Computed values

compound	symmetry	system	functional	remark	energy of formation [eV per atom]
tetragonal Ga6 In4 Ni1 Sr2	I4/mmm	-	PBE	-	-0.33
PbCaHf2O6	I-42m	-	PBE	-	-2.97
monoclinic Al2 Co1 Rh1	C2/m	-	PBE	not the ground state; doubtful: it includes the strain energy of another functional's geometry	-0.47
orthorhombic Fe1 H6 Mg1 Sn2	Amm2	-	PBEsol	doubtful: it includes the strain energy of another functional's geometry	0.24
tetragonal Hf3 Nb1 O8	P-4m2	-	r2SCAN	doubtful: it includes the strain energy of another functional's geometry	-3.52
monoclinic nickel diarsenide	C2/c	-	PBE	-	-0.13
NbWTiS6	-	sheet	r2SCAN	doubtful: it includes the strain energy of another functional's geometry	-1.11
monoclinic Ge3 S2 Se2 Sn1	Pm	-	rev-vdW-DF2	-	-0.35